[PET-OMAD-S (machine-learned potential)] Au2InSn2 (P63/mmc, no. 194): heat of formation = -0.20 eV atom⁻¹